First-principles data

magnesium oxide, defect pair of a Mg vacancy and a substitutional F impurity at the O site (VMg–FO), charge +2, spin 3/2, about C2v symmetry, nucleus: Mg with 6 O at 2.00 to 2.25 Å, 2.25 Å from the atom with the most spin, mean of 2 alike
functional: r2SCAN on HSE06 geometries
remark: HSE06, which gave the structure, may spread the hole too far; the isotropic part lacks core polarization
²⁵Mg isotropic hyperfine coupling constant: 1.50 MHz
²⁵Mg axial hyperfine parameter b (A∥ = a + 2b): -0.20 MHz

monoclinic gallium(III) oxide, defect pair of a substitutional Mg impurity at the Ga site and a substitutional C impurity at the O site (MgGa–CO), charge +2, spin 1/2, on the O site with 3 Ga at a mean 1.91 Å and the Ga site with 6 O at a mean 2.00 Å, about C1 symmetry, nucleus: Mg with 5 O at 1.95 to 2.11 Å, part of the defect, 3.64 Å from the atom with the most spin
functional: DD-PBE0 on HSE06 geometries
remark: the isotropic part lacks core polarization
²⁵Mg isotropic hyperfine coupling constant: -0.02 MHz
²⁵Mg axial hyperfine parameter b (A∥ = a + 2b): -0.14 MHz